Crystal  Symmetry  System  Theory  Remark  Result
zero-bias MIM junction of FE Hf0.5Zr0.5O2(001) (Pca2_1) with W(110) on both sides  -  8 cation planes thick, ordered alloy, bcc W strained to fit the film, abrupt single-domain model, polarization counted from cubic fluorite, with 1/2 O added for each outermost cation at its top interface, polarized away from the top interface, at the interface that the polarization points toward  r2SCAN+rVV10  not checked against measurements  areal density of Hf(film)–W(electrode) contacts 15.1 per nm²; minimum distance between Hf in the film and W in the electrode 2.85 Å; mean contact distance between the film's hafnium and the electrode's tungsten atoms 3.30 Å
intermediate of the gas-phase reaction Hf(CH3O)(MeCp)2(CH3) + Si(NH2)4 → Hf(MeCp)2(CH3)(NH2) + Si(NH2)3(OCH3)  -  singlet, with both the old and the new bonds; second reactant: a molecular model of an amino group; surface modeled: silicon nitride  ωB97M-V//ωB97X-D3(BJ)  not checked against measurements  H_rel (298 K, separated reactants as zero) -15.0 kJ mol⁻¹
O on an outer site of N in free-standing monolayer MoSi2N4  -  -  r2SCAN+rVV10  a shallow level, mostly set by the cell's size; depends on the cell's size; such values missed their lab check  (+/0) CTL above the VBM 1.56 eV; (+/0) CTL below the CBM 0.35 eV; charge-state transition energy E(+1/0) on the absolute vacuum scale -3.92 eV
Al3Sc (scandium trialuminide)  Pm-3m  L1_2 structure, uniaxial tension along [111], all other stress components relaxed  r2SCAN  -  σ_true (tension, ε = 1%) 1.93 GPa; σ_true (tension, ε = 2.5%) 4.51 GPa; σ_true (tension, ε = 5%) 8.11 GPa; σ_true (tension, ε = 7.5%) 10.9 GPa; σ_true (tension, ε = 10%) 13.2 GPa; σ_true (tension, ε = 12.5%) 14.9 GPa
NiAl (nickel monoaluminide)  Pm-3m  H atoms randomly occupying interstitial sites, c = 6.1/100 per lattice site  PBEsol  -  Fermi-level DOS per atom 0.35 states/(eV atom)
H at the Σ17 (530)[001] symmetrical tilt grain boundary in body-centred cubic Mo  -  1 solute atom per 0.87 nm²  r2SCAN  only its sign was checked against measurements  change in ideal work of separation per segregant atom, Rice-Wang thermodynamic model, segregant at its most favourable site on either fracture surface (negative if embrittling) -0.62 eV; ΔW_sep (solute at its lowest-energy fracture-surface site) -0.11 J/m²
gaseous iPrCpH  -  name: 1-isopropylcyclopentadiene  PBE0-D3(BJ)//ωB97X-D3(BJ)  -  vertical IP 7.88 eV; AIE 7.64 eV
the reaction CH2CH* → CH2* + CH* on Al/Ir-terminated IrAl(110)  -  -  RPBE//rev-vdW-DF2  not checked against measurements  ΔE of reaction with adsorbates at infinite separation 0.75 eV
bare copper(111)  -  reaction C4H9S* + H2O → BuSH + OH* at a full inhibitor layer of butanethiol (bound by BuSH → C4H9S* + ½ H2; 6.1 per nm²), cell footprint 1.48 nm²  RPBE//r2SCAN+rVV10  r2SCAN+rVV10 missed its lab check on layers' densities and losses  reaction energy with the products still adsorbed, referenced to the separated reactants 1.81 eV; energy of the separated products relative to the separated reactants 0.24 eV; reaction energy from the separated reactants to the separated products, with the surface annealed 0.15 eV; energy cost of desorbing the volatile by-product -1.57 eV
InGaZnO4 quenched into the amorphous state at 3 K ps⁻¹  -  O atom (of those within 4 Å) whose 1s level changes most at an O vacancy holding one H (charge -1; with two electrons trapped on metals)  LAK ΔSCF on r2SCAN geometries  not checked against measurements; a learned potential made the glass; without the cell's charged background, about 0.2 eV higher per unit of positive charge; some sites may ionize in a larger cell; some sites include a lasting rearrangement of the glass; most sites are probably less stable than at charge +1  mean shift in O 1s core-electron binding energy (ΔCEBE) across 19 sites, measured from the oxygen average in the defect-free film -0.38 eV; XPS binding-energy shift of O 1s from the oxygen average in the defect-free film (lowest value among 19 sites) -1.19 eV; maximum ΔE_B(O 1s) over 19 sites, referenced to the mean for O in the defect-free film 0.41 eV
gas-phase reaction InCl2(OEt) → InCl(OEt) + Cl  -  -  PBE0-D3(BJ)  not checked against measurements  enthalpy of bond dissociation at 298 K 355.2 kJ mol⁻¹; reaction entropy at 298 K and 1 bar 135 J/(mol K)
monoclinic zirconia  -  silver at the zirconium position, lowest-energy structure taken separately for each charge  HSE06  the supercell may bias an open shell's anisotropy; not checked against measurements  lowest eigenvalue of the elastic dipole tensor in charge state -2, with the Fermi level at the VBM (positive for lattice expansion) 1.4 eV; median eigenvalue of P_ij for q = -2 and E_F = E_v (positive = lattice expansion) 10.2 eV; largest elastic dipole eigenvalue at charge -2, Fermi energy at the valence-band maximum (positive if the lattice expands) 15.7 eV